Simulation summary

| Crystal | Symmetry | Case | Theory | Remark | Result | observed |
|---|---|---|---|---|---|---|
| AuAg$_3$ | P$\bar{6}$m2, No. 187 | - | DFT-PBEsol | - | density of states within about 0.2 eV of the Fermi level 0.281 states/eV per atom; mean Fermi velocity 12.79 10⁵ m/s | - |
| Zr$_2$Nb$_3$C$_2$N$_3$ | R3m, No. 160 | ε$_{biax}$ = -1% in the (11$\bar{2}$0) plane | DFT-PBEsol | - | density of states within about 0.2 eV of the Fermi level 0.330 states/eV per atom; energy relative to the unstrained cell 4.346 meV/atom; mean in-plane stress, positive in tension -6.104 GPa | - |
| RuNiGe2 | Pmc21 | +1.2% biaxial strain in the (001) plane | vdW-DF-cx | - | density of states within about 0.2 eV of the Fermi level 0.275 states/eV per atom | - |
| alpha-Fe | - | - | DFT-PBE | - | density of states within about 0.2 eV of the Fermi level 0.969 states/eV per atom; mean Fermi velocity 3.975 10⁵ m/s; spin polarisation near the Fermi level 46.42 %; shear modulus (Hill average) 85.07 GPa; Young's modulus (Hill average) 222.2 GPa; elastic constant C11 279.4 GPa | shear modulus 82 GPa (polycrystal, electrolytic), Young's modulus 211 GPa (electrolytic iron), C11 234 GPa (single crystal, 300 K) |
| IrPt$_2$NiSi$_4$ | Pm, No. 6 | under biaxial strain of +3% in the (100) plane, other dimensions fixed | DFT-PBE | - | density of states within about 0.2 eV of the Fermi level 0.281 states/eV per atom | - |
| NiAs-type TiAs | P6$_3$/mmc, No. 194 | optimized from the NiAs prototype | DFT-r2SCAN | - | density of states within about 0.2 eV of the Fermi level 0.760 states/eV per atom; mean Fermi velocity 3.137 10⁵ m/s; shear modulus (Hill average) 74.09 GPa; Young's modulus (Hill average) 185.7 GPa; elastic constant C11 187.6 GPa; elastic constant C12 68.55 GPa | - |
| VSiCSn | Pmm2, No. 25 | - | DFT (LDA) | not the ground state; doubtful | density of states within about 0.2 eV of the Fermi level 0.959 states/eV per atom; mean Fermi velocity 1.994 10⁵ m/s | - |
| B2 NiAl | Pm$\bar{3}$m, No. 221 | - | DFT-PBEsol | - | density of states within about 0.2 eV of the Fermi level 0.414 states/eV per atom; mean Fermi velocity 7.347 10⁵ m/s | - |
| IrCoNi$_2$Si$_4$ | Pm, No. 6 | ε$_{biax}$ = -2.4% in the (001) plane | DFT-PBEsol | - | density of states within about 0.2 eV of the Fermi level 0.339 states/eV per atom; energy relative to the unstrained cell 15.35 meV/atom; mean in-plane stress, positive in tension -8.379 GPa | - |
| Ag$_2$CuBi | Pmm2, No. 25 | - | DFT-PBE | - | density of states within about 0.2 eV of the Fermi level 0.380 states/eV per atom | - |
| Cd$_3$ZnO$_4$ | P$\bar{6}$m2, No. 187 | - | PBEsol+D3(BJ) | doubtful | density of states within about 0.2 eV of the Fermi level 0.035 states/eV per atom | - |
| Fe$_5$Co$_4$Pd | P4/mmm, No. 123 | ε$_{biax}$ = +2% in the (001) plane | DFT-PBE | doubtful: the k-mesh, or the interpolation on it, may be too coarse | density of states within about 0.2 eV of the Fermi level 0.780 states/eV per atom; spin polarisation near the Fermi level -61.85 % | - |